Calculations on Ra₂SrPaO₆ [C2/m] with DFT-r2SCAN yield a number of electrons in occupied 6d states per Pa atom of 1.8, a normalized first moment of the occupied Pa 6d projected density of states about E_F of -2.58 eV, a number of electrons in occupied 5f states per Pa atom of 1.6, a normalized first moment of the occupied Pa 5f projected density of states about E_F of -1.44 eV, a number of electrons in occupied 2p states per O atom of 4.9 and a normalized first moment of the occupied O 2p projected density of states about E_F of -1.55 eV.
With DFT-r2SCAN, we obtain for CaCo₂CP [Cmcm] a ⟨q_Bader⟩(Ca) of 1.38 e, a ⟨q_Bader⟩(Co) of 0.20 e, a ⟨q_Bader⟩(C) of -1.03 e and a ⟨q_Bader⟩(P) of -0.76 e.
Calculations on FePt₄ZnGa₂ [P4/mmm] with DFT-r2SCAN yield a Fe spin moment magnitude (with SOC) of 3.28 μB.
With DFT-r2SCAN, we obtain for HfTi₅Fe₆ [Cmmm] (remark: metallic, and in good metals electrons carry most of the heat) a bulk/shear modulus ratio of 1.79, a longitudinal speed of sound of 6.64 km s⁻¹, a shear-wave speed c_s of 3.76 km s⁻¹, a Debye velocity of 4.18 km s⁻¹, a T_D of 527 K and a κ_L,min of 1.4 W/(m·K).
Calculations on In₆Ga₇ [R-3m] with DFT-r2SCAN yield a lightness (L*) of 97, a CIE 1976 a* coordinate of 0.00, a yellowness (b*) of 0.00 and a CIELAB chroma C* of 0.00.
With DFT-r2SCAN, we obtain for Cu(AsF6)F [Imma] a pressure coefficient of the band gap dE_g/dP of -6.7 meV/GPa, a theoretical volume deformation potential of the band gap a_V of 0.07 eV, a theoretical derivative of the smallest direct gap with respect to ln V of 0.17 eV, a log-log slope of magnetic moment versus volume of -0.02 and a hydrostatic bulk modulus of 9.9 GPa.
Calculations on CaAuBi [P63mc] with r2SCAN+rVV10 yield a shear modulus μ of 27.2 GPa, a modulus of elasticity in tension of 70.9 GPa, a lateral contraction ratio ν of 0.30, a mass density of 9.62 g/cc, a hydrostatic bulk modulus of 57.9 GPa and a universal anisotropy factor A_U of 0.51.
Calculations on KNpO4 [P21/c] with r2SCAN shifted to the HSE06 gap yield a direct absorption onset at α = 1 μm⁻¹ of 3.81 eV, a theoretical absorption threshold measured from the band-gap energy of 0.48 eV, a direct absorption onset at α = 10 μm⁻¹ of 3.97 eV, a direct absorption coefficient at 589 nm of 0.00 per μm and an ideal PCE at 0.5 μm absorber thickness (direct transitions only) of 0.6 %.